Calculated properties

1. Cd₃Ti₄S₈Cl₆ (space group #147): HSE06 theoretical band gap 0.69 eV